compound & space group & case & theory & result \\
\hline
ZrNbTi2O8 & C222, no. 21 & +0.8% (010) biaxial strain & MACE-MPA-0 (machine-learned potential) & strain-induced change in total energy 1.081 meV per atom; average in-plane stress (tensile positive) 1.606 GPa \\
AgAuF4 & I4/mcm & +1% biaxial strain in the (001) plane & r²SCAN & strain-induced change in total energy 0.205 meV per atom; average in-plane stress (tensile positive) 0.535 GPa \\
lithium niobite (LiNbO2) & - & under uniaxial strain of -3.6% in the [0001] direction & CHGNet 0.3.0 (machine-learned potential) & strain-induced change in total energy 4.329 meV per atom; applied uniaxial stress (σ > 0 for tension) -4.198 GPa \\
BaSrHfTiO6 & Pmmm & -3% uniaxial strain along [001] & PBE+U & strain-induced change in total energy 10.48 meV per atom; applied uniaxial stress (σ > 0 for tension) -8.285 GPa \\
Sc4InN5 & Immm, no. 71 & (010)-plane biaxial strain: +1.6%, cell clamped out of plane & LDA & strain-induced change in total energy 8.949 meV per atom; average in-plane stress (tensile positive) 7.597 GPa \\
Ge3Si3N8 & C2, no. 5 & applied [010]–[001] shear of +3% & LDA & strain-induced change in total energy 5.210 meV per atom; τ 5.441 GPa \\
alpha-alane (aluminum hydride) & - & -1.6% (0001) biaxial strain & r²SCAN & strain-induced change in total energy 1.222 meV per atom; average in-plane stress (tensile positive) -1.198 GPa \\
Sc2AlGaO6 & R3, no. 146 & -1.2% (0001) biaxial strain & SevenNet-l3i5 (machine-learned potential) & strain-induced change in total energy 3.841 meV per atom; average in-plane stress (tensile positive) -4.926 GPa \\
W2SSe3 & P3m1, no. 156 & -0.75% (0001) biaxial strain & PET-MAD-S 1.6+D3(BJ) (machine-learned potential) & strain-induced change in total energy 1.792 meV per atom; average in-plane stress (tensile positive) -1.928 GPa \\
MgCdSSe & P3m1, no. 156 & +2.4% (10-10) biaxial strain & vdW-DF-cx & strain-induced change in total energy 6.300 meV per atom; average in-plane stress (tensile positive) 1.627 GPa \\
Y2Sc2AlIn3N8 & P2 & +1.5% uniaxial strain along [001] & CHGNet 0.3.0 (machine-learned potential) & strain-induced change in total energy 1.348 meV per atom; applied uniaxial stress (σ > 0 for tension) 2.203 GPa \\
Al2O3 (alumina) & R3m, no. 160 & under uniaxial strain of +0.8% in the [0001] direction & PET-MAD-S 1.6+D3(BJ) (machine-learned potential) & strain-induced change in total energy 0.669 meV per atom; applied uniaxial stress (σ > 0 for tension) 3.062 GPa \\
PbFI & - & two-dimensional structure, biaxial in-plane strain ε = -1.5% & PBE & strain-induced change in total energy 2.846 meV per atom; mean in-plane 2D stress (positive = tensile) -0.915 N/m \\
GaBP2 & P-4m2, no. 115 & -2% (001) biaxial strain & PBEsol & strain-induced change in total energy 8.893 meV per atom; average in-plane stress (tensile positive) -4.690 GPa \\
LuTiO3Cl & C2/m, no. 12 & +1.6% (010) biaxial strain & PET-MAD-S 1.6 (machine-learned potential) & strain-induced change in total energy 3.415 meV per atom; average in-plane stress (tensile positive) 2.318 GPa \\
SnGeBi4Te8 & - & two-dimensional structure, uniaxially strained in-plane by +3%, normal to a shortest lattice vector, remaining dimensions unchanged & PET-MAD-S 1.6 (machine-learned potential) & strain-induced change in total energy 4.319 meV per atom; uniaxial stress as force per unit width (positive for tension) 1.856 N/m \\